DFT (PBE) run on trigonal TiVSb (space group P-3m1) finished: max. atomic moment = 1.58 Bohr magnetons, net magnetization = 0.00 T, spin polarization ratio at the Fermi energy (absolute value) = 0.0 %, E(lowest non-FM order) − E(FM) = -36 meV per magnetic atom
r²SCAN+rVV10 run on rhombohedral La2MnVO6 (space group R-3) finished: N(EF) = 0.035 per eV per atom
r2SCAN meta-GGA run on trigonal FeBe5 (space group P-3m1) finished: ρ = 3.31 g/cc, decomposition energy (negative if stable) = 30 meV/atom, cohesive energy = 4.03 eV/atom, N(EF) = 0.24 per eV per atom [expt.: FeBe5 (phase not stated): density = 3.289 g/cm³ (X-ray density)]
r2SCAN meta-GGA run on La2V2O3S2 (space group I4/mmm) finished: ΔEf = -2.70 eV/atom
r2SCAN meta-GGA run on tetragonal GdPdPt2 (space group P4/mmm) finished: ΔEf = -0.97 eV/atom
r²SCANh run on rhombohedral KAg(NO3)2 (space group R3) finished: ΔEf = -0.66 eV/atom
DFT (PBE) run on tetragonal Sc2AlSi2 (space group I4/mmm) finished: mean atomic volume = 20.3 A^3/atom
a fit to the RPA's screening (on r²SCAN's bands) run on orthorhombic AlSCl (space group Pca2_1) finished: inverse range of the dielectric screening = 1.24 Å⁻¹
r2SCAN meta-GGA run on triclinic Rb17Gd5O16 (space group P-1) finished: mean atomic volume = 24.7 A^3/atom
r2SCAN meta-GGA run on LiFe(CO3)2 (space group R-3) finished: max. atomic moment = 3.97 Bohr magnetons, net magnetization = 0.00 T, E(lowest non-FM order) − E(FM) = -15 meV per magnetic atom
r2SCAN meta-GGA run on trigonal PbOs2O6 (space group P-31m) finished: ρ = 9.04 g/cc, decomposition energy (negative if stable) = 25 meV/atom, cohesive energy = 5.18 eV/atom
r2SCAN meta-GGA run on Zr4IrTe3 (space group P-6m2) finished: incompressibility = 100 GPa